Calculated properties

Calculations on gaseous TaBr with ωB97M-V//PBE0-D3(BJ) (remark: spin-orbit coupling is treated only roughly; a ground state's spin is unsure) yield a ground-state spin multiplicity of 3.

With ωB97M-V//ωB97X-D3(BJ), we obtain for gaseous TaI⁻ (anion of: tantalum monoiodide) a ground-state spin multiplicity of 4.

Calculations on gaseous Mo(iPrCp)⁻ (anion of: (isopropylcyclopentadienyl)molybdenum) with ωB97M-V//ωB97X-D3(BJ) yield a ground-state spin multiplicity of 7.

With ωB97M-V//ωB97X-D3(BJ), we obtain for gaseous Bi(NH2)⁺ (cation of: amidobismuth) a ground-state spin multiplicity of 2.

With ωB97M-V//ωB97X-D3(BJ), we obtain for gaseous MoF3Cl⁺ (cation of: chlorotrifluoromolybdenum) a ground-state spin multiplicity of 2.

With ωB97M-V//ωB97X-D3(BJ), we obtain for gaseous Ru(MeCp)H⁻ (anion of: hydrido(methylcyclopentadienyl)ruthenium) (remark: a ground state's spin is unsure) a ground-state spin multiplicity of 2.

Calculations on gaseous In(OH2)⁻ (in loosely held pieces, anion of: aquaindium) with ωB97M-V//ωB97X-D3(BJ) yield a ground-state spin multiplicity of 3.

Calculations on gaseous MoFCl2 (name: dichlorofluoromolybdenum) with ωB97M-V//ωB97X-D3(BJ) yield a ground-state spin multiplicity of 4.

Calculations on gaseous PtCl3 with ωB97M-V//PBE0-D3(BJ) yield a ground-state spin multiplicity of 2.

With ωB97M-V//ωB97X-D3(BJ), we obtain for gaseous CoCl2(tmeda)⁺ (cation of: dichloro(tetramethylethylenediamine)cobalt) a ground-state spin multiplicity of 5.

With ωB97M-V//ωB97X-D3(BJ), we obtain for gaseous Si(vinyl)F (name: fluoro(vinyl)silicon) a ground-state spin multiplicity of 1.

Calculations on gaseous Rh(EtCp)(cod) (cod: 1,5-cyclooctadiene) with ωB97M-V//PBE0-D3(BJ) yield a ground-state spin multiplicity of 1.

With ωB97M-V//ωB97X-D3(BJ), we obtain for gaseous RuH⁻ (anion of: ruthenium monohydride) (remark: spin-contaminated) a ground-state spin multiplicity of 3.

With ωB97M-V//ωB97X-D3(BJ), we obtain for gaseous Al(CF3)2⁻ (anion of: bis(trifluoromethyl)aluminium) a ground-state spin multiplicity of 1.

Calculations on gaseous AlH(OtBu)⁻ (anion of: (tert-butoxo)hydridoaluminium) with ωB97M-V//ωB97X-D3(BJ) yield a ground-state spin multiplicity of 1.

With ωB97M-V//ωB97X-D3(BJ), we obtain for gaseous CoCl2⁺ (cation of: cobalt dichloride) a ground-state spin multiplicity of 5.